First-principles data

Task: estimate the PBEsol on HSE06 geometries result for a pair made of interstitial Be and Ga-site Mn in wurtzite gallium mononitride (space group P6₃mc, hexagonal) (charge +2, spin 2, about Cs symmetry, nucleus: Ga with 4 N at 1.94 to 1.98 Å, 3.22 Å from the atom with the most spin).
Answer: e²qQ/h for ⁶⁹Ga 7.89 MHz and spin density integrated over the atom's Voronoi cell 0.010 electrons

Task: estimate the r2SCAN+rVV10 result for a short-circuited Mo(110)/wurtzite Al₀.₆₇Sc₀.₃₃N(0001)/Mo(110) capacitor (8 cation planes thick, ordered alloy with zigzag chains of the rarer cation, bcc Mo strained to fit the film, abrupt single-domain model, with Al in place of the metal of the electrode's first plane at its top interface, polarized away from the top interface, planes counted from the interface that the polarization points away from) (remark: not checked against measurements; an electrode reconstructed).
Answer: cation ⟨q_Bader⟩ in cation layer 1 2.20 e, cation ⟨q_Bader⟩ in cation layer 2 2.22 e, cation ⟨q_Bader⟩ in cation layer 3 2.22 e, cation ⟨q_Bader⟩ in cation layer 4 2.22 e, cation ⟨q_Bader⟩ in cation layer 5 2.22 e and cation ⟨q_Bader⟩ in cation layer 6 2.22 e

Q: What does r²SCAN give for ZnSe (F-43m) with Al on 1.56% of the Zn sites (3.4×10²⁰ cm⁻³) (periodic array of neutral dopants, at the undoped r2SCAN lattice, site symmetry -43m) (remark: not checked against measurements)?
A: The mean nearest-neighbour distance of aluminum is 2.417 Å, the magnitude of the Al off-centring from the lattice site is 0.00 Å and the mean nearest-neighbour distance at the substitution site in the pristine host is 2.454 Å.

Q: What does r2SCAN ΔSCF on r2SCAN+rVV10 geometries give for a C atom (in C3H9Si; bonded to 3 H and Si; C-Si 1.88 Å) of reacted SiHMe3 (split into C3H9Si (on Hf and O) and H (on Hf)) on pristine (001) facet of m-HfO₂ (surface coverage 0.95 nm⁻²) (remark: its lab check passed, but had no case like this; the surface is metastable, as it has a lower form; other products may be lower)?
A: The C 1s binding energy (referenced to the vacuum level of the adsorbate-free surface, calibrated to one measured line) is 289.94 eV.

Q: What does HSE06 (partly with r2SCAN force constants) + T-matrix give for Sb on In's site in ZnInGaO4 (space group R3m) (ordered model, charge +2) (remark: not checked against measurements; the defect's scattering is probably a little low; a charged defect's resonance can depend on the cell's size; the real, disordered material conducts heat much less well)?
A: The lowest phonon scattering resonance frequency (sharp or broad) from phase-shift analysis is 2.6 THz.

Task: estimate the optB86b-vdW result for a 6-layer stack of BN in Ab Ca Ab Bc Ab Bc stacking (sites labeled bottom to top, uppercase for anions and lowercase for cations) (remark: not checked against measurements).
Answer: lattice parameter fixed to that of the isolated monolayer 2.510 Å, ΔV (top vacuum − bottom vacuum) 146.2 mV and out-of-plane 2D polarisation (positive upwards) 1.294 pC/m

Q: What does PBEsol at r2SCAN's lattice give for B on Si's site next to interstitial O in 4H-SiC (space group P63mc) (4H polytype, charge 0, C1 but nearly Cs symmetry, local vibrational mode: the highest of 3, shared by the defect's O and B)?
A: The ω_harm is 1200 cm^-1.

Q: What does r2SCAN on HSE06 geometries give for a pair made of a N vacancy and Al-site B in w-aluminium nitride (charge 0, spin 1/2, about Cs symmetry, nucleus: Al with 4 N at 1.88 to 1.91 Å, 2.87 Å from the atom with the most spin, mean of 2 alike, the higher in isotropic coupling's size of 2 such)?
A: The ²⁷Al CQ is 1.70 MHz and the spin density integrated over the atom's Voronoi cell is 0.017 electrons.

Q: What does optB88-vdW//rev-vdW-DF2 give for the reaction Al(acac)(CH3)* → Al(acac)* + CH3* on Al-terminated NiAl(100) (acac: acetylacetonate) (remark: the same calculation in rev-vdW-DF2 missed its lab check)?
A: The forward activation barrier from the adsorbed reactant is 1.37 eV.

Task: estimate the r²SCAN result for an O atom (bonded to 2 Ga and 2 Zn; to 2 Ga and 1 Zn without the defect; 2.56 Å from the defect) at an O vacancy holding one H (charge -1; as H on metal; the missing O was bonded to 2 Ga and 1 Zn; nearest metals Ga at 1.4 Å, Ga at 1.8 Å, Zn at 2.8 Å, Ga at 3.2 Å and Ga at 3.3 Å) in amorphous Ga-Zn-O with Ga:Zn = 5:1 (remark: such values missed their lab check; a learned potential made the glass; metals trap two of the electrons).
Answer: ¹⁷O NMR quadrupolar coupling parameter C_Q 2.75 MHz and asymmetry parameter η of the electric field gradient tensor 0.83

Task: estimate the one-shot HSE06 on r2SCAN+rVV10 orbitals and geometries result for a free-standing (100) film of 8 cation layers cut from tetragonal (P42/nmc) ZrO2 (indexed on a 3.6 × 3.6 × 5.2 Å cell, with 2 × (O replaced by 2 F) on each face per 37 Å² cell) (remark: not checked against measurements; it may have no barrier to the lower form; only metastable).
Answer: γ_surf (mean of both faces, relative to the crystal and free HF and H2O at 0 K) -0.48 J/m² and total energy referenced to the monoclinic (P21/c) bulk crystal and isolated HF and H₂O at T = 0 K -44.5 meV per cation

Task: estimate the harmonic transition-state theory on optB88-vdW//rev-vdW-DF2 result for Co(CH₂CHCH₂)(CO)₃* dissociation to Co(CO)₃* and CH₂CHCH₂* on the Si-terminated CoSi₂(111) surface at a precoverage of 8.1 Cl nm⁻² (supercell area of 1.49 nm²) (remark: the same calculation in rev-vdW-DF2 missed its lab check on clean surfaces' barriers; the surface itself rearranges; a lower path may have been missed; may be too fast, as any rise to the separated fragments isn't counted).
Answer: log10(k1/s⁻¹), forward step, T = 200 °C -10.1, log10(k1/s⁻¹), forward step, T = 300 °C -6.0, log10(k1/s⁻¹), forward step, T = 400 °C -3.1 and log10 of the reactive sticking coefficient at 300 °C, neglecting site blocking by the layer -18.4

Q: What does r2SCAN-D4/SMD//B3LYP-D4 give for the aqueous reaction H2O + Si(OH)2(CH2OH)(OSiH3) → Si(OH)3(CH2OH) + SiH3(OH) (undissociated molecules at 1 mol/L in pure water, no explicit solvent) (remark: checked against only a few measurements)?
A: The ΔG_rxn at 25 °C is 5.3 kJ/mol.

Q: What does r2SCAN+rVV10 give for a C atom (in C9H24HfN3; bonded to 3 H and N; one of 3 alike) of the adsorbed product of the step Hf(NEtMe)4 → Hf(NEtMe)3* + NEtMe* on bare α-quartz SiO₂(0001) surface closed by Si–O–Si bridges (surface coverage 0.70 nm⁻²) (remark: the product may have lower forms)?
A: The min. C-H bond distance is 1.09 Å, the C-H bond length (max) is 1.10 Å, the length of the C–N bond is 1.45 Å and the height h above the top non-H atom of the adsorbate-free slab is 5.2 Å.

Q: What does r2SCAN + T-matrix and Boltzmann transport give for interstitial C in c-diindium trioxide (q = +4, n_def = 1 × 10²⁰ cm⁻³, no scattering by free carriers) (remark: this method missed its lab check on dopants that give free carriers; the defect's scattering is probably a little low)?
A: The decrease in the lattice contribution to the thermal conductivity at 300 K is 35 % and the increase in thermal resistivity at 300 K is 41 m K/kW.

Task: estimate the HSE06 result for an O vacancy near the interface of orthorhombic HfO2(100) on amorphous SiO2 (0.3 Å into the orthorhombic HfO2 from interface 2, at a site bonded to 2 Hf + 1 Si) (remark: one site in one model; this method missed its lab check).
Answer: vertical 0 → -1 transition level above the valence band maximum of orthorhombic HfO₂ 6.06 eV, Franck-Condon relaxation energy in charge state -1 after the vertical transition from 0 0.86 eV, vertical -1 → 0 transition level above the valence band maximum of orthorhombic HfO₂ 4.06 eV, Franck-Condon relaxation energy in charge state 0 after the vertical transition from -1 1.14 eV and total mass-weighted displacement, 0/-1 3.4 amu^½ Å

Task: estimate the HSE06 result for O-site S in ordered Hf₀.₅Zr₀.₅O₂ (space group Pc, monoclinic) (polar orthorhombic phase, Hf and Zr in alternate (001) planes, charge +3, spin 1/2, on the O site with 2 Hf and 1 Zr at a mean 2.11 Å, about C1 symmetry, nucleus: S with 1 O at 1.64 Å, 1 Zr at 2.46 Å and 3 Hf at 2.51 to 3.03 Å, part of the defect and with the most spin) (remark: this charge is never the stable one; the isotropic part lacks core polarization).
Answer: smallest-magnitude principal value of the ³³S hyperfine tensor 65.6 MHz, ³³S A-tensor eigenvalue with the middle absolute value 69.6 MHz and sulfur-33 hyperfine interaction principal value of greatest magnitude 210 MHz

Q: What does GGA-PBEsol give for the band of the antisymmetric C-H stretch of CH3 bonded to N (mixed with the C-H stretch of CH3 bonded to N; the lower in wavenumber of 2 such; 2 modes per cell) at the reacting site after the step HfCp(NMe2)3 → Hf(C5H5)(NMe2)2* + NMe2* on p(2×2) asymmetric-dimer phase of bare Si(100) (1.2 nm² surface cell) (remark: the product may have lower forms)?
A: The average length of the stretching bonds is 1.111 Å.

Task: estimate the r²SCAN result for charge-compensated Sr-doped tetragonal Hf₀.₅Zr₀.₅O₂ (P42/nmc) with Sr on 3.12% of cation sites and vacancies on 1.56% of O sites (coherent with the (111) plane of the polar phase at +3% biaxial strain, in its own most stable orientation, one SQS supercell (Zr₁₆Hf₁₅SrO₆₃)) (remark: the same calculation in r2SCAN+rVV10 missed its lab check; the tetragonal cell is distorted, and is tetragonal only on average).
Answer: relative energy (polar Pca2_1 film = 0) -2.6 meV per formula unit

Q: What does PBEsol on rescaled r2SCAN geometries give for C bound to the P vacancy in molybdenum monophosphide (space group P6̄m2, hexagonal) (remark: not checked against measurements)?
A: The log10 of the vacancy concentration per host atom required to trap 50% of the C at 100 °C is -63.5, the log10 of the vacancy concentration per host atom required to trap 50% of the C at 400 °C is -35.5 and the log10 of the vacancy concentration per host atom required to trap 50% of the C at 800 °C is -22.5.

Q: What does r2SCAN + transition-state theory with a kT/h prefactor give for a Ge dangling bond (backed by three Ge) near the interface of Al2O3 on Ge(001) (0.7 Å into the Ge from interface 1, the upper (001) face of Ge against Al2O3, total charge 0, reaction: Ge-H + H′2 → Ge-H′ + HH′) (remark: one path at one site in one model; an end point may not be fully relaxed; more than one step, with one saddle converged; HSE06 and r2SCAN have different tops; not checked against measurements)?
A: The base-10 logarithm of the reverse rate constant (s⁻¹) including zero-point energy at 125 °C is 2.4 and the base-10 logarithm of the reverse rate constant (s⁻¹) including zero-point energy at 400 °C is 6.9.

Task: estimate the ωB97M-V//ωB97X-D3(BJ) result for vapor-phase SiF₂ insertion into a bond of Ta(CH₃)₃Cl₂ producing Ta(SiClF₂)(CH₃)₃Cl (remark: this method missed its lab check on transition metals' reaction enthalpies).
Answer: ΔH_rxn at 298 K -66.7 kJ/mol, Gibbs free energy of reaction at 100 °C and 1 bar -2.0 kJ/mol, Gibbs free energy of reaction at 200 °C and 1 bar 15.0 kJ/mol, Gibbs free energy of reaction at 300 °C and 1 bar 31.6 kJ/mol and Gibbs free energy of reaction at 400 °C and 1 bar 48.0 kJ/mol

Task: estimate the LC-ωPBE-D3(BJ)/SMD//B3LYP-D4 with no outer waters result for the aqueous conversion of [Pb(C4H3O6)(H2O)]⁻ (distorted seesaw, singlet, ligand bound by 1 alcohol O, 1 alcohol OH and 1 carboxyl O, protonated at coordinated alcohol O) to [Pb(C4H4O6)(OH)]⁻ (trigonal pyramidal, singlet, ligand bound by 2 carboxyl O, protonated at alcohol O ×2) (balanced by liquid water; ligand, in any protonation state: L-tartrate) (remark: not checked against measurements).
Answer: standard free energy change ΔG° at 25 °C 14.5 kJ/mol

Task: estimate the LAK with a full core hole on r2SCAN geometries result for an O atom (neighbours Ga at 1.82 Å (which has 4 O), In at 2.08 Å (5 O), In at 2.11 Å (4 O); 2.57 Å from the defect) at an O vacancy (charge 0; the missing O was bonded to 2 In and 1 Ga; nearest metals In at 1.3 Å, In at 1.9 Å, Ga at 2.6 Å, Zn at 3.1 Å and In at 3.9 Å) in In-Ga-Zn oxide (amorphous, 4:1:1 metal atomic ratio) (1 eV smearing, energy calibration from the experimental ZnO peak position) (remark: such values missed their lab check; a learned potential made the glass).
Answer: oxygen K-edge photoabsorption onset (defined by σ reaching 0.25 Mb) 531.76 eV, spectral centroid Ec of the oxygen K-edge absorption in the range 528 to 548 eV 538.30 eV, photon energy of the 1st of 4 absorption maxima at the oxygen K edge 532.7 eV, O K-edge photoabsorption peak location (no. 2 of 4) 535.1 eV, O K-edge photoabsorption peak location (no. 3 of 4) 536.8 eV and photon energy of the 4th of 4 absorption maxima at the oxygen K edge 538.6 eV